CoInPt6 in P4/mmm, no. 123, -0.5% biaxial strain in the (001) plane
functional: GGA-PBEsol
remark: not the ground state
density of states within about 0.2 eV of the Fermi level: 1.145 states/eV per atom
spin polarisation near the Fermi level: -24.48 %
largest spin moment on one atom: 2.064 μB
magnetocrystalline anisotropy (positive for an easy axis): 0.047 meV/atom
magnetocrystalline anisotropy per volume (positive for an easy axis): 0.500 MJ/m³
orbital moment of the most magnetic element: 0.019 μB

MoPdTaTi in P4mm, no. 99
functional: r²SCAN
density of states within about 0.2 eV of the Fermi level: 0.724 states/eV per atom
mean Fermi velocity: 3.649 10⁵ m/s